Computed values

1. monoclinic SnSi₅Ge₆ (Pm), -1.6% uniaxial strain along [100]: r²SCAN volume per atom 22.2 Å³ per atom